DFT results

According to ωB97M-V/SMD//B3LYP-D4, aqueous OH⁻-mediated cleavage of Si-O in Si(OH)3-OAl(OH)3⁻, a cluster mimicking Al silicate (3 further explicit waters, etchant at 1 mol/L, associative path) (remark: this method missed its lab check; continuum solvation is poor at so high a charge; the metal has fewer neighbors than in many solids, so may react far more easily than its film; the metal may hold too few waters; forms with a further bridge, which can be much lower, were left out) has a zero-point energy contribution to the Gibbs free energy of activation at 25 °C of 17.4 kJ/mol and a thermal correction to ΔH‡ at 25 °C (ZPE not included) of -9.1 kJ/mol.